Task: estimate the r2SCAN result for Ca2ZnAs2 in Cmc21.
Answer: G-modulus 33.4 GPa, tensile modulus 82.5 GPa, Poisson coefficient 0.24, theoretical density 4.14 g/cm^3, bulk modulus −V(∂P/∂V) 50.4 GPa and elastic anisotropy index Aᵁ 0.50

Q: What does r2SCAN give for EuMnOS in P63mc?
A: The G-modulus is 31.4 GPa, the tensile modulus is 81.7 GPa, the Poisson coefficient is 0.30, the theoretical density is 5.62 g/cm^3, the bulk modulus −V(∂P/∂V) is 66.4 GPa and the elastic anisotropy index Aᵁ is 0.37.

Task: estimate the r2SCAN result for CaZn10Al2 in Fmmm.
Answer: G-modulus 54.3 GPa, tensile modulus 133 GPa, Poisson coefficient 0.23, theoretical density 6.07 g/cm^3, bulk modulus −V(∂P/∂V) 80.6 GPa and elastic anisotropy index Aᵁ 0.19

Task: estimate the r2SCAN result for Li2ZnBr4 (lithium zinc bromide) in Pnma.
Answer: G-modulus 11.0 GPa, tensile modulus 28.1 GPa, Poisson coefficient 0.28, theoretical density 3.82 g/cm^3, bulk modulus −V(∂P/∂V) 20.6 GPa and elastic anisotropy index Aᵁ 0.40

Task: estimate the r²SCAN+rVV10 result for BaAl2Te4 in Cccm.
Answer: G-modulus 16.0 GPa, tensile modulus 39.8 GPa, Poisson coefficient 0.25, theoretical density 4.72 g/cm^3, bulk modulus −V(∂P/∂V) 25.6 GPa and elastic anisotropy index Aᵁ 0.31

Q: What does r²SCAN+U give for Ba3Fe2GaO9 in P-3m1?
A: The G-modulus is 84.9 GPa, the tensile modulus is 212 GPa, the Poisson coefficient is 0.25, the theoretical density is 6.57 g/cm^3, the bulk modulus −V(∂P/∂V) is 143 GPa and the elastic anisotropy index Aᵁ is 0.25.

Task: estimate the r²SCAN+rVV10 result for KMnBi in P4/nmm.
Answer: G-modulus 15.3 GPa, tensile modulus 38.2 GPa, Poisson coefficient 0.25, theoretical density 5.48 g/cm^3, bulk modulus −V(∂P/∂V) 25.1 GPa and elastic anisotropy index Aᵁ 0.75

Q: What does r2SCAN give for MgAg9Zn2 in P4/mmm?
A: The G-modulus is 28.8 GPa, the tensile modulus is 78.6 GPa, the Poisson coefficient is 0.37, the theoretical density is 9.26 g/cm^3, the bulk modulus −V(∂P/∂V) is 97.9 GPa and the elastic anisotropy index Aᵁ is 2.1.

Q: What does r2SCAN give for LuAlSi in Cmcm?
A: The G-modulus is 72.7 GPa, the tensile modulus is 175 GPa, the Poisson coefficient is 0.21, the theoretical density is 6.94 g/cm^3, the bulk modulus −V(∂P/∂V) is 99.2 GPa and the elastic anisotropy index Aᵁ is 0.24.

Q: What does r2SCAN give for SrGaO(BO3) in Pccn?
A: The G-modulus is 26.6 GPa, the tensile modulus is 71.2 GPa, the Poisson coefficient is 0.34, the theoretical density is 3.87 g/cm^3, the bulk modulus −V(∂P/∂V) is 70.6 GPa and the elastic anisotropy index Aᵁ is 1.0.

Task: estimate the r2SCAN result for Ti(PO4)F in C2/c.
Answer: G-modulus 55.4 GPa, tensile modulus 133 GPa, Poisson coefficient 0.20, theoretical density 3.21 g/cm^3, bulk modulus −V(∂P/∂V) 52.1 GPa and elastic anisotropy index Aᵁ 3.4

Q: What does r2SCAN give for Ba2Au4Zn3Ga in P-4m2?
A: The G-modulus is 14.5 GPa, the tensile modulus is 40.7 GPa, the Poisson coefficient is 0.40, the theoretical density is 9.72 g/cm^3, the bulk modulus −V(∂P/∂V) is 66.0 GPa and the elastic anisotropy index Aᵁ is 4.9.

Q: What does r2SCAN give for ZnH2C4O4 in C2/c?
A: The G-modulus is 11.4 GPa, the tensile modulus is 27.7 GPa, the Poisson coefficient is 0.21, the theoretical density is 2.49 g/cm^3, the bulk modulus −V(∂P/∂V) is 7.1 GPa and the elastic anisotropy index Aᵁ is 12.

Q: What does r²SCAN+rVV10 give for C16H30N2O4 in C2?
A: The G-modulus is 5.5 GPa, the tensile modulus is 14.0 GPa, the Poisson coefficient is 0.28, the theoretical density is 1.23 g/cm^3, the bulk modulus −V(∂P/∂V) is 10.5 GPa and the elastic anisotropy index Aᵁ is 2.2.

Task: estimate the r²SCAN+U result for CoNb2(P2O7)3 in P21/c.
Answer: G-modulus 44.8 GPa, tensile modulus 96.5 GPa, Poisson coefficient 0.08, theoretical density 3.19 g/cm^3, bulk modulus −V(∂P/∂V) 33.7 GPa and elastic anisotropy index Aᵁ 0.85

Q: What does r2SCAN give for BaCuAl2 in R3m?
A: The G-modulus is 28.5 GPa, the tensile modulus is 71.6 GPa, the Poisson coefficient is 0.26, the theoretical density is 4.24 g/cm^3, the bulk modulus −V(∂P/∂V) is 48.3 GPa and the elastic anisotropy index Aᵁ is 0.81.